Computed values

r2SCAN+D3(BJ) gives TaNbI6Br2 [C2] (+1.5% uniaxial strain along [010]) a computed band gap of 0.62 eV.